Calculated properties

Calculations on intermetallic TiAl7 in Fm-3m with PET-OMat-S (machine-learned potential) yield a formation enthalpy of -0.16 eV per atom.
Calculations on intermetallic Hf3Ga2 in P4/mbm with r2SCAN yield a formation enthalpy of -0.52 eV per atom.
Calculations on Sc2NbSbO8 in Cmmm with PBEsol yield a formation enthalpy of -2.77 eV per atom.
With MACE-MPA-0 (machine-learned potential), we obtain for intermetallic MoNi9Bi2 in P4/mmm a formation enthalpy of 0.10 eV per atom.
Calculations on intermetallic MnFe8Pt3 in P2/m with HSE06 (remark: not the ground state; doubtful) yield a formation enthalpy of -0.34 eV per atom.
With MACE-MPA-0 (machine-learned potential), we obtain for calcium lutetium nickel phosphide (Ca2LuNi7P3) in I-4m2 a formation enthalpy of -0.70 eV per atom.
Calculations on magnesium lanthanum bismuth oxide (Mg2LaBiO6) in R3 (R3 site ordering, fraction of unlike pairs = 50%) with HSE06 yield a formation enthalpy of -2.25 eV per atom.
Calculations on intermetallic ScTiCu in P4/nmm with PET-OMat-S (machine-learned potential) yield a formation enthalpy of -0.12 eV per atom.
Calculations on Ba3SiI2 in Immm with r2SCAN+D3(BJ) (remark: doubtful: it includes the strain energy of another functional's geometry) yield a formation enthalpy of -1.45 eV per atom.
Calculations on magnesium zinc sulfide (MgZn2S3) in C222 with PBEsol yield a formation enthalpy of -1.00 eV per atom.
With MACE-MPA-0 (machine-learned potential), we obtain for barium strontium ruthenium sulfide (Ba2SrRuS6) in I4/m a formation enthalpy of -1.17 eV per atom.
Calculations on rhombohedral LaGaO3 in R-3c with r2SCAN yield a formation enthalpy of -3.02 eV per atom.
With HSE06, we obtain for intermetallic MnCo2Tl3 in P4/mmm (remark: doubtful) a formation enthalpy of 0.28 eV per atom.
With LAK, we obtain for cadmium tin sulfide (Cd2SnS3) in Immm (remark: doubtful: it includes the strain energy of another functional's geometry) a formation enthalpy of -0.64 eV per atom.
Calculations on intermetallic ZrTa3Sn2 in Fmm2 with r2SCAN yield a formation enthalpy of 0.09 eV per atom.
With vdW-DF-C09, we obtain for Zn3Hg2STe4 in R3m a formation enthalpy of -0.23 eV per atom.
Calculations on CoCu2 in I4/mmm with PBEsol yield a formation enthalpy of 0.13 eV per atom.
Calculations on nickel gold tin antimonide (Ni3AuSn2Sb) in Cm with MACE-MPA-0 (machine-learned potential) yield a formation enthalpy of -0.18 eV per atom.
With PET-OMat-S+D3(BJ) (machine-learned potential), we obtain for Mg2CdZnTe4 in C2 a formation enthalpy of -0.58 eV per atom.
With PBEsol, we obtain for Hf3Ti2C2N3 in R3m a formation enthalpy of -1.53 eV per atom.
With r2SCAN, we obtain for sodium gold selenide (NaAuSe2) in C2/m a formation enthalpy of -0.59 eV per atom.
Calculations on cobalt nickel ruthenium silicide (CoNi4Ru2Si4) in P3m1 with PET-OMat-S (machine-learned potential) yield a formation enthalpy of -0.35 eV per atom.
With r2SCAN, we obtain for NbWRuCu5 in Pmm2 a formation enthalpy of 0.31 eV per atom.
Calculations on KO2Cl in Cmcm with SevenNet-0 (machine-learned potential) yield a formation enthalpy of -0.76 eV per atom.